r2SCAN+rVV10 gives Ba3SbAs in P21/c a second-order elastic constant C44 of 19.5 GPa, a second-order elastic constant C55 of 8.8 GPa, a second-order elastic constant C66 of 14.9 GPa, a second-order elastic constant C15 of -2.1 GPa, a second-order elastic constant C25 of -0.7 GPa and a second-order elastic constant C35 of -7.0 GPa.

r2SCAN+rVV10 predicts that As2Ba3Pd2 in Immm has a second-order elastic constant C11 of 89.1 GPa, a second-order elastic constant C12 of 24.0 GPa, a second-order elastic constant C13 of 29.8 GPa, a second-order elastic constant C22 of 82.2 GPa, a second-order elastic constant C23 of 31.3 GPa and a second-order elastic constant C33 of 76.7 GPa.

r2SCAN meta-GGA gives Al3FO6Sr2 in P-1 a second-order elastic constant C11 of 133 GPa, a second-order elastic constant C12 of 54.9 GPa, a second-order elastic constant C13 of 57.5 GPa, a second-order elastic constant C22 of 150 GPa, a second-order elastic constant C23 of 52.8 GPa and a second-order elastic constant C33 of 174 GPa.

r2SCAN meta-GGA predicts that AlPt2 in Pnma has a second-order elastic constant C44 of 61.9 GPa, a second-order elastic constant C55 of 43.1 GPa and a second-order elastic constant C66 of 82.1 GPa.

r2SCAN meta-GGA gives Nb5Ni4P4 in I4/m a second-order elastic constant C11 of 365 GPa, a second-order elastic constant C12 of 155 GPa, a second-order elastic constant C13 of 157 GPa, a second-order elastic constant C33 of 379 GPa, a second-order elastic constant C44 of 133 GPa and a second-order elastic constant C66 of 116 GPa.

r2SCAN+rVV10 gives Ba2SnBi2 in Immm a second-order elastic constant C44 of 12.8 GPa, a second-order elastic constant C55 of 23.5 GPa and a second-order elastic constant C66 of 29.1 GPa.

r2SCAN+rVV10 predicts that MnNiSe4 in P2/m has a second-order elastic constant C44 of 43.7 GPa, a second-order elastic constant C55 of 11.5 GPa, a second-order elastic constant C66 of 11.1 GPa, a second-order elastic constant C15 of 0.3 GPa, a second-order elastic constant C25 of -9.1 GPa and a second-order elastic constant C35 of 8.5 GPa.

r2SCAN meta-GGA gives GeRh5Sc2 in Pbam a second-order elastic constant C11 of 316 GPa, a second-order elastic constant C12 of 111 GPa, a second-order elastic constant C13 of 146 GPa, a second-order elastic constant C22 of 299 GPa, a second-order elastic constant C23 of 168 GPa and a second-order elastic constant C33 of 283 GPa.